rhombohedral CaZnAsCl [R$\bar{3}$m], 2D sheet, 2 layers
functional: HSE06+D3
remark: doubtful: the cell may not be fully relaxed
distance between the outermost atomic planes: 22.37 Å
mean layer spacing: 12.59 Å

monoclinic MgB$_2$F$_8$ [C2/m], 2D sheet, 1 layer
functional: r²SCAN+D3(BJ)
remark: doubtful
distance between the outermost atomic planes: 5.498 Å
cell length a: 5.135 Å

SiS, neutral Va$_{Si}$ in a sheet, 48-atom cell
functional: r2SCAN
distance between the outermost atomic planes: 4.264 Å
average outward relaxation of the first-neighbor shell around the defect: -0.635 Å
maximum change in position of a host atom: 0.975 Å

trigonal HfSnPtS$_6$ [P312], 2D sheet, 4 layers
functional: r²SCAN+rVV10
remark: doubtful: the cell may not be fully relaxed
distance between the outermost atomic planes: 20.68 Å
mean layer spacing: 5.948 Å

Na$_2$LiCoH$_6$, film with its surfaces parallel to the (110) planes, about 7 Å thick, with F for the outermost H
functional: PBEsol
distance between the outermost atomic planes: 7.537 Å
separation between a replacement atom and the closest atom in the rest of the thin film: 1.868 Å

H2Cd2O3 [P-3m1], sheet, 1 layer
functional: HSE06+D3
distance between the outermost atomic planes: 6.870 Å
cell length a: 3.428 Å

Sr$_2$NF, film with its surfaces parallel to the (001) planes, about 13 Å thick, with H for the outermost F
functional: PBEsol
distance between the outermost atomic planes: 10.70 Å
separation between a replacement atom and the closest atom in the rest of the thin film: 2.710 Å

CoC4N2H4Cl2, neutral C vacancy in a sheet, 26-atom cell
functional: r2SCAN
distance between the outermost atomic planes: 4.386 Å
maximum change in position of a host atom: 1.062 Å

ScBiSb$_2$Se$_6$, neutral Va$_{Sb}$ (3-fold site) in a sheet, 20-atom cell
functional: r2SCAN
distance between the outermost atomic planes: 6.651 Å
average outward relaxation of the first-neighbor shell around the defect: -0.086 Å
maximum change in position of a host atom: 0.289 Å

Ga$_4$Te$_2$SeS, neutral Va$_{Ga}$ (site 7 of 8) in a sheet, 32-atom cell
functional: r2SCAN
distance between the outermost atomic planes: 5.333 Å
average outward relaxation of the first-neighbor shell around the defect: 0.083 Å
maximum change in position of a host atom: 0.657 Å

Sc2PTe2, Cl substituting for Te in a sheet, 12.5% Cl
functional: r2SCAN
distance between the outermost atomic planes: 6.838 Å
⟨d$_{NN}$⟩ (dopant site, 3-fold coordination): 2.589 Å
per-atom area change ΔA/A$_0$: 0.204 %

GeTe, Se substituting for Te in a sheet, 11.1% Se
functional: HSE06
distance between the outermost atomic planes: 1.591 Å
⟨d$_{NN}$⟩ (dopant site, 3-fold coordination): 2.556 Å
per-atom area change ΔA/A$_0$: -1.522 %